Simulation summary

## Si2CN4 (silicon carbodiimide nitride) (Aea2), silicon-site iridium
hybrid DFT (HSE06) results
closest iridium–nitrogen distance, charge state +1: 1.83 Å
Ir displacement from the ideal lattice site, charge state +1: 0.27 Å
closest iridium–nitrogen distance, charge state 0: 1.90 Å
Ir displacement from the ideal lattice site, charge state 0: 0.37 Å
closest iridium–nitrogen distance, charge state -1: 1.99 Å
Ir displacement from the ideal lattice site, charge state -1: 0.48 Å